A sheet of Sn2SeTe (-2.4% biaxial strain in its plane) was studied in DFT-HSE06, where its electron affinity χ equals 3.42 eV.